Task: estimate the r²SCAN with semicore states result for a Ga atom (bonded to 4 O at 1.80 to 1.89 Å) (the higher in coupling of 2 such) in amorphous InGaZnO$_{4}$ quenched at 270 K/ps (undefected host, quenched structure no. 2) (remark: such values missed their lab check; a learned potential made the glass).
Answer: ⁷¹Ga quadrupolar coupling constant C_Q 20.7 MHz